Computed values

Q: What does GGA-PBE give for HfZrNb2O8 in Pmm2 (+2.25% biaxial strain in the (001) plane)?
A: The lattice parameter along the a axis is 3.658 angstrom, the b lattice parameter is 3.669 angstrom, the unit-cell parameter c is 10.25 angstrom, the crystal density is 7.041 g/cm^3, the mean NN distance is 2.074 angstrom and the d_min(Nb–first shell) is 2.060 angstrom.

Q: What does HSE06@PBE give for KLiH2O2 in Amm2 (at 6 GPa)?
A: The calculated direct band gap is 5.282 eV.